Simulation summary

## LuCo2Ge2 [I4/mmm]
DFT-HSE06 results
frequency of the lowest Γ-point optical mode (negative values denote imaginary frequencies): 108.8 cm⁻¹

## Hf-Ta-Al compound HfTaAl2 [P4/mmm]
PET-OMat-S (machine-learned potential) results
volume per atom: 17.7 A^3/atom

## yttrium scandium telluride YScTe [P4/nmm]
r2SCAN+rVV10 results
N(E) within ~0.4 eV of EF: 0.796 states/eV per atom

## cobalt lead germanide Co2PbGe2 [P-3m1]
DFT-HSE06 results
N(E) within ~0.2 eV of EF: 0.413 states/eV per atom
C11: 117.8 GPa
C12: 130.6 GPa
C13: 68.64 GPa
C33: 389.6 GPa
C44: 48.45 GPa

## Hf-Ti-Mn compound Hf2Ti3Mn [R-3m]
DFT-r2SCAN results
formation energy per atom: 0.05 eV atom⁻¹

## Y-Ni-Al compound YNi2Al [P4/mmm]
PBEsol+DMFT results
largest paramagnetic-state d-shell local moment at long times: 0.040 μ_B
instantaneous d-shell moment (maximum over sites): 0.983 μ_B
quasiparticle mass enhancement: 1.164

## cubic Heusler Mn3Ga
DFT-PBEsol results
remark: not the ground state
total magnetic moment per atom: 0.74 μ_B/atom
expt.: Mn3Ga (cubic D0_3, Fm-3m): saturation moment per atom 0.133 μB (film, 300 K, on V-buffered MgO, possible atomic disorder)

## K2H2S [C2/c]
r2SCAN+SOC results
formation energy per atom: -0.77 eV atom⁻¹

## titanium niobium vanadium silicide Ti4NbVSi4 [P4/m]
PET-OMat-S (machine-learned potential) results
transverse acoustic velocity vT in polycrystalline form: 4.532 km/s
ΘD (elastic): 604.8 K

## Sr2SbSnP [P21/m]
HISS results
calculated VBM–CBM gap: 1.01 eV

## iron cobalt germanide Fe2CoGe [P4/mmm], using the Fe2SiGe cell parameters
PET-OMat-S (machine-learned potential) results
remark: without LO-TO splitting
highest phonon wavenumber at q = 0 (without LO–TO splitting): 307 cm⁻¹

## molybdenum nickel germanide MoNiGe [Imma]
DFT-r2SCAN results
density: 9.683 g/cm3
average nearest-neighbour interatomic distance: 2.497 angstrom
a: 4.734 angstrom
b-axis lattice constant: 4.988 angstrom
cell parameter along the c axis: 6.602 angstrom
⟨dNN⟩ (Ge site, 6-fold coordination): 2.420 angstrom

## Ca-La-Co-Ni compound Ca2La4CoNi3 [Cm], -2% (001) biaxial strain
DFT-PBEsol results
remark: without LO-TO splitting
highest phonon wavenumber at q = 0 (without LO–TO splitting): 180 cm⁻¹

## Cu2CdSiS2Te2 [C2]
BEEF-vdW results
frequency of the lowest Γ-point optical mode (negative values denote imaginary frequencies): 46.85 cm⁻¹

## Hf-Pd-Ni compound HfPd2Ni [I4/mmm]
HISS results
N(E) within ~0.2 eV of EF: 0.298 states/eV per atom
average vF: 6.561 10⁵ m/s

## Mo-W compound Mo4W5 [P-3m1], sheared by +4.5% between the [1-100] and [0001] axes
DFT-r2SCAN results
frequency of the lowest Γ-point optical mode (negative values denote imaginary frequencies): 117.0 cm⁻¹

## Hf2VSe4Te2 [P3m1]
rVV10 results
total magnetic moment per atom: 0.13 μ_B/atom

## TaW2Mo [F-43m]
PET-OMAD-S (machine-learned potential) results
aggregate compressional wave velocity VP: 4.831 km/s
transverse acoustic velocity vT in polycrystalline form: 2.416 km/s
ΘD (elastic): 320.2 K

## Mg-Cu-Zn compound Mg3Cu2Zn [Cmmm]
DFT-HSE06 results
remark: doubtful: it includes the strain energy of another functional's geometry
formation energy per atom: -0.08 eV atom⁻¹

## Hg4S3Te [Pmn2_1]
DFT-HSE06 results
volume per atom: 28.1 A^3/atom

## lanthanum platinum arsenide LaPtAs [P6_3/mmc]
DFT-r2SCAN results
isotropically averaged Drude plasma energy: 1.942 eV
intraband plasma energy for polarisation parallel to the basal plane: 2.217 eV
unscreened plasma frequency along c: 1.217 eV
ρ0λ averaged over transport directions: 57.52 10⁻¹⁶ Ω m²
ρ0λ within the basal plane: 46.09 10⁻¹⁶ Ω m²
ρλ along the c-axis: 114.2 10⁻¹⁶ Ω m²

## V4Mo3W [Fmmm]
HSEsol results
calculated VBM–CBM gap: 0.00 eV

## Ba-Pd-Zn-Ga compound BaPdZn2Ga [Imm2], at 2 GPa
DFT-HSE06 results
remark: without LO-TO splitting
highest phonon wavenumber at q = 0 (without LO–TO splitting): 200 cm⁻¹

## V-Au-Cu compound V2AuCu [P4mm]
SOGGA11 results
volume per atom: 14.7 A^3/atom

## Sc-Ag-Zn-Al compound ScAgZnAl [F-43m]
DFT (LDA) results
isotropic Poisson ratio (VRH): 0.337
aggregate compressional wave velocity VP: 5.089 km/s
transverse acoustic velocity vT in polycrystalline form: 2.522 km/s
ΘD (elastic): 334.5 K

## magnesium zinc sulfide Mg4ZnS5 [I4/m]
DFT-r2SCAN results
frequency of the lowest Γ-point optical mode (negative values denote imaginary frequencies): 38.94 cm⁻¹
average electronic part of the relative permittivity: 5.502
n∞ (orientational average): 2.346
ne − no: 0.020

## CsScBiH [P3m1]
r2SCAN+D3(BJ)-ATM results
frequency of the lowest Γ-point optical mode (negative values denote imaginary frequencies): 49.52 cm⁻¹
average electronic part of the relative permittivity: 5.961
n∞ (orientational average): 2.442

## PbZnSeTe [Cc]
PET-OMAD-S (machine-learned potential) results
remark: without LO-TO splitting
highest phonon wavenumber at q = 0 (without LO–TO splitting): 207 cm⁻¹

## cadmium tin arsenide CdSn2As2 [R-3m]
SevenNet-0 (machine-learned potential) results
C44: 14.18 GPa
isotropic Poisson ratio (VRH): 0.353
aggregate compressional wave velocity VP: 3.037 km/s
transverse acoustic velocity vT in polycrystalline form: 1.448 km/s
ΘD (elastic): 164.3 K

## Ti2NbW3N6 [R3]
DFT-r2SCAN results
formation energy per atom: -0.93 eV atom⁻¹

## titanium tantalum vanadium germanide Ti2TaVGe2 [P-4m2]
DFT-PBEsol results
frequency of the lowest Γ-point optical mode (negative values denote imaginary frequencies): 111.8 cm⁻¹

## Ta-Mn-Rh compound TaMnRh2 [P4/mmm]
DFT-HSE06 results
remark: doubtful: it relaxed to a cell whose proportions differ from the given one's by over 8%
transverse acoustic velocity vT in polycrystalline form: 2.776 km/s
ΘD (elastic): 376.0 K